Computed values

Compound  Space group  System  Theory  Remark  Result
GaAlNAs  Pmm2, No. 25  Pmm2 ordering, 67% unlike pairs  SCAN  doubtful: it includes the strain energy of another functional's geometry  configurational energy relative to the ordered Pmm2 structure containing 44% unlike pairs -5.288 meV atom⁻¹
Ga4Mn2Sc  I4/mmm, No. 139  -  HSE06 hybrid DFT  doubtful  volume 16.8 Å³/atom